With B2GP-PLYP-D3(BJ)//ωB97X-D3(BJ), we obtain for the gas-phase dissociative electron attachment e⁻ + BMeBr2 → BMeBr + Br⁻ (remark: not checked against measurements) a thermochemical onset at 0 K of 1.10 eV.

With r2SCAN-D4//ωB97X-D3(BJ), we obtain for the dissociative attachment process e + C₂H₄ → H⁻ + C₂H₃ in the gas phase (parent molecule: ethylene) (remark: not checked against measurements) a thermochemical onset at 0 K of 3.79 eV.

Calculations on the gas-phase dissociative ionization e⁻ + Si(NMe2)2(OMe) → Si(NMe2)2⁺ + OCH3 + 2 e⁻ with PBE0-D3(BJ)//ωB97X-D3(BJ) (remark: not checked against measurements) yield a thermochemical onset at 0 K of 10.20 eV.

With B2GP-PLYP-D3(BJ)//ωB97X-D3(BJ), we obtain for the ion-pair process e⁻ + CF₃CHFCF₃ → [CF₃CHF]⁻ + [CF₃]⁺ + e⁻ (gas phase) (parent molecule: 1,1,1,2,3,3,3-heptafluoropropane) (remark: not checked against measurements) a thermochemical onset at 0 K of 11.50 eV.

With PBE0-D3(BJ)//ωB97X-D3(BJ), we obtain for the fragmentation of gaseous TaF₄(NH₂) into TaF₄ and NH₂⁻ upon electron capture (remark: not checked against measurements) a thermochemical onset at 0 K of 3.59 eV.

Calculations on dissociative electron capture by Pb(OH) in the gas phase to form Pb⁻ and OH with ωB97M-V//ωB97X-D3(BJ) (remark: not checked against measurements) yield a thermochemical onset at 0 K of 2.41 eV.

Calculations on dissociative ionization of gaseous SnCl₃(NSi₂H₆) into SnCl₂(NSi₂H₆) + Cl⁺ + 2 e⁻ by electron impact with PBE0-D3(BJ)//ωB97X-D3(BJ) (remark: not checked against measurements) yield a thermochemical onset at 0 K of 16.54 eV.

Calculations on the gas-phase dissociative ionization e⁻ + Si(O)Me2 → SiMe2⁺ + O + 2 e⁻ with PBE0-D3(BJ)//ωB97X-D3(BJ) (remark: not checked against measurements) yield a thermochemical onset at 0 K of 14.04 eV.

Calculations on the reaction GeFI₃(g) + e⁻ → GeI₃⁺(g) + F(g) + 2e⁻ with ωB97M-V//ωB97X-D3(BJ) (remark: not checked against measurements) yield a thermochemical onset at 0 K of 12.43 eV.

Calculations on the gas-phase DEA pathway of CH₂(SiCl₃)₂ with SiCl₃CH₂⁻ as the ionic fragment and SiCl₃ as the neutral fragment (parent molecule: bis(trichlorosilyl)methane) with ωB97M-V//ωB97X-D3(BJ) (remark: not checked against measurements) yield a thermochemical onset at 0 K of 1.84 eV.

Calculations on dissociative electron ionisation of isolated InBr₃(CO) (products: InBr₃, CO⁺, 2 e⁻) with B2GP-PLYP-D3(BJ)//ωB97X-D3(BJ) (remark: not checked against measurements) yield a thermochemical onset at 0 K of 14.35 eV.

Calculations on the gas-phase ion-pair formation e⁻ + SiH2(NHtBu) → SiH2⁻ + NHtBu⁺ (rearranged) + e⁻ with ωB97M-V//ωB97X-D3(BJ) (remark: not checked against measurements) yield a thermochemical onset at 0 K of 7.05 eV.

With ωB97M-V//ωB97X-D3(BJ), we obtain for the gas-phase dissociative ionization e⁻ + SiHBrI2 → SiHBrI + I⁺ + 2 e⁻ (remark: not checked against measurements) a thermochemical onset at 0 K of 13.31 eV.

Calculations on the gas-phase dissociative ionization e⁻ + IrCp(C2Me2)(CO) → IrCp(CO) + MeC≡CMe⁺ + 2 e⁻ (C2Me2: 2-butyne) with PBE0-D3(BJ)//ωB97X-D3(BJ) (remark: not checked against measurements; a ground state's spin is unsure) yield a thermochemical onset at 0 K of 11.74 eV.

Calculations on the gas-phase ion-pair formation e⁻ + GaMe2(SiCl3) → GaMe(SiCl3)⁺ + CH3⁻ + e⁻ with ωB97M-V//ωB97X-D3(BJ) (remark: not checked against measurements) yield a thermochemical onset at 0 K of 9.54 eV.

With PBE0-D3(BJ)//ωB97X-D3(BJ), we obtain for the gas-phase dissociative electron attachment e⁻ + Rh(MeCp)(C2H4)2 → Rh(C2H4)2⁻ + MeCp (remark: not checked against measurements) a thermochemical onset at 0 K of 2.33 eV.

Calculations on the gas-phase dissociative ionization e⁻ + InMe(PH3) → InMe⁺ + PH3 + 2 e⁻ with r2SCAN-D4//ωB97X-D3(BJ) (remark: not checked against measurements) yield a thermochemical onset at 0 K of 7.42 eV.

With ωB97M-V//ωB97X-D3(BJ), we obtain for dissociative ionization of gaseous SeI₄ into SeI₃ + I⁺ + 2 e⁻ by electron impact (remark: not checked against measurements) a thermochemical onset at 0 K of 10.76 eV.

Calculations on the gas-phase dissociative electron attachment e⁻ + HMe-amd → Me-amd⁻ + H (parent molecule: N,N'-dimethylacetamidine) with CCSD(T)//ωB97X-D3(BJ) (remark: not checked against measurements) yield a thermochemical onset at 0 K of 2.29 eV.

With B2GP-PLYP-D3(BJ)//ωB97X-D3(BJ), we obtain for the gas-phase ion-pair formation e⁻ + TiCpF2 → TiF2⁺ + Cp⁻ + e⁻ (remark: not checked against measurements) a thermochemical onset at 0 K of 10.26 eV.

With ωB97M-V//ωB97X-D3(BJ), we obtain for the gas-phase dissociative electron attachment e⁻ + TiCl(OMe)2 → Ti(OMe)2⁻ + Cl (remark: not checked against measurements) a thermochemical onset at 0 K of 4.32 eV.

Calculations on gas-phase negative ion formation via e⁻ + CF₂Cl → CFCl⁻ + F with ωB97M-V//ωB97X-D3(BJ) (remark: not checked against measurements) yield a thermochemical onset at 0 K of 2.93 eV.

Calculations on the gas-phase dissociative ionization e⁻ + Ge(NMe2)3 → Ge(NMe2)2⁺ + NMe2 + 2 e⁻ with PBE0-D3(BJ)//ωB97X-D3(BJ) (remark: not checked against measurements) yield a thermochemical onset at 0 K of 8.26 eV.

Calculations on electron-induced dipolar dissociation (DD) of an isolated Cu(NH₃) molecule into [NH₃]⁺ and Cu⁻ with CCSD(T)//ωB97X-D3(BJ) (remark: not checked against measurements) yield a thermochemical onset at 0 K of 9.48 eV.